Compound & Symmetry & System & Method & E_strain [meV atom⁻¹] & Average in-plane stress (tensile positive) [GPa] \\
\hline
PbSnSeTe & Pmm2 & +2.4% biaxial strain in the (001) plane, other dimensions held & PET-MAD-S 1.6 (machine-learned potential) & 9.892 & 1.987 \\